Calculated properties

Q: What does HSE06+D3 give for Cu2InAlS4 in I-4?
A: The mean atomic volume is 19.3 Å3/atom.

Task: estimate the DFT (r2SCAN) result for RhNbGe in Pnma.
Answer: E_f -0.68 eV per atom